Calculated properties

a monoclinic Ni₂SiP₅(001) slab (C2/m, No. 12) (without spin polarization) was studied in r²SCAN, where its surface energy equals 1.0 J/m2.
Within r²SCAN+rVV10, a rhombohedral Ba₂Pt(0001) slab (R3̄m, No. 166) is found to have a surface energy of 0.3 J/m2.
a cubic Th₆Pd₁₆In₇(110) slab (Fm3̄m, No. 225) was studied in r²SCAN, where its surface energy equals 1.1 J/m2.
Within r²SCAN, the (111) surface of YHfIr2 (Fm-3m) is found to have a surface energy of 1.6 J/m2.
Within r²SCAN, a tetragonal CaB₂C₂(103) slab (I4/mcm, No. 140) is found to have a surface energy of 1.5 J/m2.
The (112) surface of CsBa4Ge3 (I4/mcm) was studied in r²SCAN+rVV10, where its surface energy equals 0.4 J/m2.
Within r²SCAN, a tetragonal SnGe₂₅Si₁₄(120) slab (P4̄, No. 81) is found to have a surface energy of 1.4 J/m2.
a monoclinic Zr₇Ni₄As₈(102̄) slab (Pm, No. 6) (without spin polarization) was studied in r²SCAN, where its surface energy equals 1.2 J/m2.
Within r²SCAN+rVV10, the (010) surface of NaLiNb2Te4 (Pnnm) (remark: may be polar) is found to have a surface energy of 0.9 J/m2.
The (112) surface of NaBiMo2O8 (I-4) was studied in r²SCAN+rVV10, where its surface energy equals 0.6 J/m2.
Within r²SCAN, a monoclinic YMoN₃(110) slab (C2/c, No. 15) is found to have a surface energy of 1.2 J/m2.
The (111) face of monoclinic Na₃Li₂NbO₄(O₂) (C2/c, No. 15) was studied in r²SCAN (remark: may be polar), where its surface energy equals 0.6 J/m2.
Within r²SCAN+rVV10, an orthorhombic Hg₂ScIn₃Sn₂S₁₂(001) slab (Imm2, No. 44) is found to have a surface energy of 0.4 J/m2.
Within r²SCAN+rVV10, a monoclinic Cs₂ZrSnTe₄(121) slab (P2/c, No. 13) is found to have a surface energy of 0.3 J/m2.
Within r²SCAN, a tetragonal BaPdPtIn₂(100) slab (P4/nmm, No. 129) is found to have a surface energy of 0.8 J/m2.
Within r²SCAN+rVV10, a monoclinic CsGa₃Th₃Te₃(001) slab (C2/m, No. 12) (different surface termination) is found to have a surface energy of 0.5 J/m2.
an orthorhombic Mg₂PdO₄(001) slab (Imma, No. 74) was studied in r²SCAN, where its surface energy equals 1.2 J/m2.
Within r²SCAN, an orthorhombic Ba₄PtCu₃(001) slab (Amm2, No. 38) is found to have a surface energy of 0.2 J/m2.
Within r²SCAN+U, a trirutile nickel tantalate(110) slab is found to have a surface energy of 1.1 J/m2.
Within r²SCAN+rVV10, the (211) surface of LiZn3InS5 (C2) is found to have a surface energy of 0.7 J/m2.
The (041) surface of HoSnGe (Cmcm) was studied in r²SCAN, where its surface energy equals 0.8 J/m2.
Within r²SCAN, the (001) surface of CsNa3Li12Ge4O16 (I4/m) is found to have a surface energy of 0.6 J/m2.
a tetragonal Tl₂GaAlTe₄(310) slab (I4̄2m, No. 121) was studied in r²SCAN+rVV10, where its surface energy equals 0.4 J/m2.
Within r²SCAN, a monoclinic Gd₂B₅(111̄) slab (P2₁/c, No. 14) is found to have a surface energy of 1.6 J/m2.